Calculated properties

Formula, Space group, System, Functional, Remark, CBM depth below vacuum [eV]
Sr2CaBN3, P4/mmm, "(110) surface, 13.0 Å film", SCAN+rVV10, -, 1.52
In₃BAs₂Sb₂(010) slab, "Cm, No. 8", film thickness 6.3 Å, r2SCAN meta-GGA, -, 4.62
Sc₄GeTe₄(110) slab, "C2/m, No. 12", film thickness 7.6 Å, r2SCAN meta-GGA, -, 4.05
ordered Ga₀.₇₅Al₀.₂₅P₀.₂₅As₀.₇₅(112̄0) slab, "P3m1, No. 156", film thickness 9.9 Å, HSE06 hybrid DFT, -, 3.69
ordered BeHg₀.₅Zn₀.₅S₂(010) slab, "Cm, No. 8", film thickness 3.7 Å, r2SCAN meta-GGA, -, 3.39
AcAt3, -, "(0001) film, about 12 Å thick", sX-LDA, -, 3.31
Cu2SiSSe2, Cmc21, "(100) surface, 11.4 Å film", DFT-LDA, -, 3.68
GaF₃(101̄0) slab, "R3̄c, No. 167", film thickness 4.3 Å, r2SCAN meta-GGA, "doubtful: the cells may differ in a second way, such as a distortion that only some of them made, so their differences needn't come from the stated change", 4.76
ordered W₀.₂Mo₀.₈S₀.₈Se₁.₂, "Cm, No. 8", "free-standing 2D crystal, 1L", N12, doubtful, 3.90
CuFe₂S₃(010) slab, "Pnma, No. 62", film thickness 9.6 Å, HSE06 hybrid DFT, doubtful, 5.21
AlSiO₃, -, "thin film exposing the (101̄0) face, roughly 8 angstroms thick, using the ordered phase's crystallographic axes, outermost oxygen atoms replaced by tellurium", optB88-vdW, -, 2.97
ordered InSe₀.₅S₀.₅, "Pmn2₁, No. 31", "free-standing 2D crystal, 3 monolayers", HISS, -, 4.36
GeI₂, "R3̄m, No. 166", "free-standing 2D crystal, 1L", HISS, -, 3.49
TiMo2S5Se, Cm, "sheet, 2 layers", r2SCAN+D3(BJ), doubtful, 5.97
ordered Ba₀.₅Ca₁.₅Ge(010) slab, "Pmc2₁, No. 26", film thickness 9.0 Å, DFT-LDA, -, 1.86
HgTlCl(100) slab, "P4/nmm, No. 129", film thickness 6.5 Å, TASK, -, 2.26
Cs₂KNiF₆(110) slab, "Fm3̄m, No. 225", film thickness 6.3 Å, HSE06 hybrid DFT, -, 3.78
CuNb₂O₆(100) slab, "P1̄, No. 2", film thickness 14.6 Å, HSE06 hybrid DFT, not the ground state, 4.15
Sr₂CuGe₂O₇(100) slab, "P4̄2₁m, No. 113", film thickness 4.1 Å, r2SCAN meta-GGA, -, 3.75
Ba₂AuN₂(010) slab, "C2/c, No. 15", film thickness 8.5 Å, HSE06 hybrid DFT, doubtful: this k-mesh is coarse for a metal, 1.63
CsAgCl2, P4/nmm, "(001) surface, 9.7 Å film", r2SCAN+D4, -, 2.42
wolframite-type MgMoO4, P2/c, "(001) surface, 7.3 Å film", TM, -, 4.45
ordered RbCl₀.₈I₀.₂(100) slab, "C2/m, No. 12", film thickness 6.8 Å, DFT (PBEsol), -, 1.74
LaZnPO(100) slab, "P4/nmm, No. 129", film thickness 6.0 Å, HSE06 hybrid DFT, -, 2.73